Simulation summary

Formula & Symmetry & Theory & Result & experimental value \\
\hline
hexagonal zirconium bismuth phosphide (Zr$_{5}$Bi$_{3}$P) & P6$_{3}$/mcm & PBEsol, quasi-harmonic to first order & mean linear thermal expansion at 300 K by PBEsol 10.3 10⁻⁶/K; mean linear thermal expansion from 300 to 1000 K by PBEsol 10.6 10⁻⁶/K; mean Grüneisen parameter at 300 K by PBEsol 1.73; thermal pressure coefficient at 300 K by PBEsol 3.21 MPa/K & - \\
TaPtSi & Pnma & PBEsol, quasi-harmonic to first order & mean linear thermal expansion at 300 K by PBEsol 8.2 10⁻⁶/K; mean linear thermal expansion from 300 to 1000 K by PBEsol 8.8 10⁻⁶/K; mean Grüneisen parameter at 300 K by PBEsol 2.31; thermal pressure coefficient at 300 K by PBEsol 5.91 MPa/K & - \\
orthorhombic NbPS & Immm & PBEsol, quasi-harmonic to first order & mean linear thermal expansion at 300 K by PBEsol 7.1 10⁻⁶/K; mean linear thermal expansion from 300 to 1000 K by PBEsol 7.9 10⁻⁶/K; mean Grüneisen parameter at 300 K by PBEsol 1.37 & - \\
Ca3LuPd4 & Im-3m & PBEsol, quasi-harmonic to first order & mean linear thermal expansion at 300 K by PBEsol 17.5 10⁻⁶/K; mean linear thermal expansion from 300 to 1000 K by PBEsol 17.8 10⁻⁶/K; mean Grüneisen parameter at 300 K by PBEsol 1.93; thermal pressure coefficient at 300 K by PBEsol 3.82 MPa/K & - \\
Heusler HoPd₂Pb & - & PBEsol, quasi-harmonic to first order & mean linear thermal expansion at 300 K by PBEsol 19.5 10⁻⁶/K; mean Grüneisen parameter at 300 K by PBEsol 3.05; thermal pressure coefficient at 300 K by PBEsol 6.53 MPa/K & - \\
cubic barium antimonide (Ba$_{4}$Sb$_{3}$) & I-43d & PBEsol, quasi-harmonic to first order & mean linear thermal expansion at 300 K by PBEsol 17.4 10⁻⁶/K; mean linear thermal expansion from 300 to 1000 K by PBEsol 17.7 10⁻⁶/K; mean Grüneisen parameter at 300 K by PBEsol 1.46; thermal pressure coefficient at 300 K by PBEsol 1.55 MPa/K & - \\
cubic TmMgZn$_{2}$ intermetallic & Fm-3m & PBEsol, quasi-harmonic to first order & mean linear thermal expansion at 300 K by PBEsol 15.7 10⁻⁶/K; mean linear thermal expansion from 300 to 1000 K by PBEsol 16.3 10⁻⁶/K; mean Grüneisen parameter at 300 K by PBEsol 1.49; thermal pressure coefficient at 300 K by PBEsol 3.20 MPa/K & - \\
La3S4 & I-43d & PBEsol, quasi-harmonic to first order & mean linear thermal expansion at 300 K by PBEsol 14.1 10⁻⁶/K; mean linear thermal expansion from 300 to 1000 K by PBEsol 14.8 10⁻⁶/K; mean Grüneisen parameter at 300 K by PBEsol 2.01; thermal pressure coefficient at 300 K by PBEsol 3.48 MPa/K & linear thermal expansion coefficient 11.4 10⁻⁶/K, Grüneisen parameter 2 (high-temperature value) \\
rhombohedral lutetium titanium nitride (LuTiN$_{2}$) & R-3m & PBEsol, quasi-harmonic to first order & mean linear thermal expansion at 300 K by PBEsol 8.0 10⁻⁶/K; mean linear thermal expansion from 300 to 1000 K by PBEsol 9.4 10⁻⁶/K; mean Grüneisen parameter at 300 K by PBEsol 1.86 & - \\
cubic La$_{7}$Lu intermetallic & Fm-3m & PBEsol, quasi-harmonic to first order & mean linear thermal expansion at 300 K by PBEsol 7.6 10⁻⁶/K; mean linear thermal expansion from 300 to 1000 K by PBEsol 8.3 10⁻⁶/K; mean Grüneisen parameter at 300 K by PBEsol 0.51; thermal pressure coefficient at 300 K by PBEsol 0.66 MPa/K & - \\
perovskite SrPdH$_{3}$ & - & PBEsol, quasi-harmonic to first order & mean linear thermal expansion at 300 K by PBEsol 14.5 10⁻⁶/K; mean linear thermal expansion from 300 to 1000 K by PBEsol 20.4 10⁻⁶/K; mean Grüneisen parameter at 300 K by PBEsol 1.62 & - \\
TbTl & Pm-3m & PBEsol, quasi-harmonic to first order & mean linear thermal expansion at 300 K by PBEsol 16.0 10⁻⁶/K; mean linear thermal expansion from 300 to 1000 K by PBEsol 16.5 10⁻⁶/K; mean Grüneisen parameter at 300 K by PBEsol 1.89; thermal pressure coefficient at 300 K by PBEsol 3.00 MPa/K & - \\
orthorhombic yttrium aluminum germanide (YAlGe) & Cmcm & PBEsol, quasi-harmonic to first order & mean linear thermal expansion at 300 K by PBEsol 12.5 10⁻⁶/K; mean linear thermal expansion from 300 to 1000 K by PBEsol 13.1 10⁻⁶/K; mean Grüneisen parameter at 300 K by PBEsol 1.64 & - \\
zinc-blende BeSe & F-43m & PBEsol, quasi-harmonic to first order & mean linear thermal expansion at 300 K by PBEsol 7.2 10⁻⁶/K; mean linear thermal expansion from 300 to 1000 K by PBEsol 9.1 10⁻⁶/K; mean Grüneisen parameter at 300 K by PBEsol 0.87; thermal pressure coefficient at 300 K by PBEsol 1.67 MPa/K & - \\
ZrGe & Fm-3m & PBEsol, quasi-harmonic to first order & mean linear thermal expansion at 300 K by PBEsol 7.7 10⁻⁶/K; mean linear thermal expansion from 300 to 1000 K by PBEsol 8.2 10⁻⁶/K; mean Grüneisen parameter at 300 K by PBEsol 1.39 & - \\
cubic technetium arsenide (Tc$_{3}$As$_{7}$) & Im-3m & PBEsol, quasi-harmonic to first order & mean linear thermal expansion at 300 K by PBEsol 7.2 10⁻⁶/K; mean linear thermal expansion from 300 to 1000 K by PBEsol 7.7 10⁻⁶/K; mean Grüneisen parameter at 300 K by PBEsol 1.48; thermal pressure coefficient at 300 K by PBEsol 3.50 MPa/K & - \\
rhombohedral Y$_{2}$Th$_{2}$SbAs$_{3}$ & R-3m & PBEsol, quasi-harmonic to first order & mean linear thermal expansion at 300 K by PBEsol 8.5 10⁻⁶/K; mean linear thermal expansion from 300 to 1000 K by PBEsol 8.8 10⁻⁶/K; mean Grüneisen parameter at 300 K by PBEsol 1.46 & - \\
orthorhombic ScReAl intermetallic & Imma & PBEsol, quasi-harmonic to first order & mean linear thermal expansion at 300 K by PBEsol 8.2 10⁻⁶/K; mean linear thermal expansion from 300 to 1000 K by PBEsol 8.8 10⁻⁶/K; mean Grüneisen parameter at 300 K by PBEsol 1.65; thermal pressure coefficient at 300 K by PBEsol 3.78 MPa/K & - \\
hexagonal niobium tungsten tin carbide (Nb$_{4}$WSnC$_{4}$) & P-6m2 & PBEsol, quasi-harmonic to first order & mean linear thermal expansion at 300 K by PBEsol 5.4 10⁻⁶/K; mean linear thermal expansion from 300 to 1000 K by PBEsol 6.3 10⁻⁶/K; mean Grüneisen parameter at 300 K by PBEsol 1.56 & - \\
NaHgBi & P63mc & PBEsol, quasi-harmonic to first order & mean linear thermal expansion at 300 K by PBEsol 23.8 10⁻⁶/K; mean Grüneisen parameter at 300 K by PBEsol 1.68; thermal pressure coefficient at 300 K by PBEsol 2.47 MPa/K & - \\
orthorhombic LaBC$_{5}$ & Amm2 & PBEsol, quasi-harmonic to first order & mean linear thermal expansion at 300 K by PBEsol 5.3 10⁻⁶/K; mean linear thermal expansion from 300 to 1000 K by PBEsol 6.5 10⁻⁶/K; mean Grüneisen parameter at 300 K by PBEsol 1.14 & - \\
cubic PaHfTc$_{2}$ intermetallic & Fm-3m & PBEsol, quasi-harmonic to first order & mean linear thermal expansion at 300 K by PBEsol 6.4 10⁻⁶/K; mean linear thermal expansion from 300 to 1000 K by PBEsol 6.4 10⁻⁶/K; mean Grüneisen parameter at 300 K by PBEsol 1.54 & - \\
hexagonal TaH$_{2}$ (tantalum dihydride) & P6$_{3}$mc & PBEsol, quasi-harmonic to first order & mean linear thermal expansion at 300 K by PBEsol 5.4 10⁻⁶/K; mean linear thermal expansion from 300 to 1000 K by PBEsol 8.3 10⁻⁶/K; mean Grüneisen parameter at 300 K by PBEsol 1.29 & - \\
cubic KB$_{6}$ (potassium hexaboride) & Pm-3m & PBEsol, quasi-harmonic to first order & mean linear thermal expansion at 300 K by PBEsol 4.8 10⁻⁶/K; mean linear thermal expansion from 300 to 1000 K by PBEsol 7.2 10⁻⁶/K; mean Grüneisen parameter at 300 K by PBEsol 0.82 & - \\
cubic iridium zinc germanide (Ir$_{4}$Zn$_{3}$Ge) & Im-3m & PBEsol, quasi-harmonic to first order & mean linear thermal expansion at 300 K by PBEsol 9.9 10⁻⁶/K; mean linear thermal expansion from 300 to 1000 K by PBEsol 10.3 10⁻⁶/K; mean Grüneisen parameter at 300 K by PBEsol 2.45; thermal pressure coefficient at 300 K by PBEsol 7.18 MPa/K & - \\
hexagonal Th$_{5}$SiBi$_{3}$ & P6$_{3}$/mcm & PBEsol, quasi-harmonic to first order & mean linear thermal expansion at 300 K by PBEsol 9.5 10⁻⁶/K; mean linear thermal expansion from 300 to 1000 K by PBEsol 9.7 10⁻⁶/K; mean Grüneisen parameter at 300 K by PBEsol 1.68; thermal pressure coefficient at 300 K by PBEsol 2.42 MPa/K & - \\
orthorhombic ErGa$_{4}$ intermetallic & Imma & PBEsol, quasi-harmonic to first order & mean linear thermal expansion at 300 K by PBEsol 18.1 10⁻⁶/K; mean Grüneisen parameter at 300 K by PBEsol 1.88; thermal pressure coefficient at 300 K by PBEsol 4.21 MPa/K & - \\
tetragonal calcium gold silicide (CaAu$_{2}$Si$_{2}$) & I4/mmm & PBEsol, quasi-harmonic to first order & mean linear thermal expansion at 300 K by PBEsol 14.8 10⁻⁶/K; mean linear thermal expansion from 300 to 1000 K by PBEsol 15.6 10⁻⁶/K; mean Grüneisen parameter at 300 K by PBEsol 2.18; thermal pressure coefficient at 300 K by PBEsol 4.55 MPa/K & - \\
orthorhombic molybdenum nickel aluminum boride (Mo$_{4}$Ni$_{3}$Al$_{5}$B$_{4}$) & Pmmm & PBEsol, quasi-harmonic to first order & mean linear thermal expansion at 300 K by PBEsol 8.9 10⁻⁶/K; mean linear thermal expansion from 300 to 1000 K by PBEsol 10.1 10⁻⁶/K; mean Grüneisen parameter at 300 K by PBEsol 1.85; thermal pressure coefficient at 300 K by PBEsol 5.49 MPa/K & - \\
hexagonal titanium molybdenum phosphide (TiMoP) & P-62m & PBEsol, quasi-harmonic to first order & mean linear thermal expansion at 300 K by PBEsol 7.0 10⁻⁶/K; mean linear thermal expansion from 300 to 1000 K by PBEsol 7.8 10⁻⁶/K; mean Grüneisen parameter at 300 K by PBEsol 1.78 & - \\
hexagonal strontium aluminum silicide (SrAlSi) & P-6m2 & PBEsol, quasi-harmonic to first order & mean linear thermal expansion at 300 K by PBEsol 14.0 10⁻⁶/K; mean linear thermal expansion from 300 to 1000 K by PBEsol 14.9 10⁻⁶/K; mean Grüneisen parameter at 300 K by PBEsol 1.35; thermal pressure coefficient at 300 K by PBEsol 2.13 MPa/K & - \\
orthorhombic lanthanum palladium germanide (LaPdGe) & Pnma & PBEsol, quasi-harmonic to first order & mean linear thermal expansion at 300 K by PBEsol 15.3 10⁻⁶/K; mean linear thermal expansion from 300 to 1000 K by PBEsol 15.6 10⁻⁶/K; mean Grüneisen parameter at 300 K by PBEsol 2.06; thermal pressure coefficient at 300 K by PBEsol 4.01 MPa/K & - \\